{"formula": "B-type Ho2O3", "experimental value": "Ho2O3 (Mn2O3 type, Ia-3): Debye temperature 376.9 K (polycrystal, 298 K, from elastic constants)", "xc": "r2SCAN", "highest phonon frequency ω_max [cm-1]": 640, "highest zone-center longitudinal optical phonon frequency [cm-1]": 638, "⟨ω_ph⟩ [cm-1]": 304, "first-moment Debye temperature [K]": 583, "widest phononic band gap [cm-1]": 0, "zero-point energy [meV per atom]": 56.6}